YPt10Bi (Pmmm); r²SCAN; 400–700 nm absorption cross section per volume of a sphere in water in the small-particle limit 14 μm²/μm³; 700–1350 nm absorption cross section per volume of a sphere in water in the small-particle limit 3.7 μm²/μm³
Sr₂Tc₂Ge₂N (C2/m); r²SCAN; 400–700 nm absorption cross section per volume of a sphere in water in the small-particle limit 14 μm²/μm³; 700–1350 nm absorption cross section per volume of a sphere in water in the small-particle limit 6.9 μm²/μm³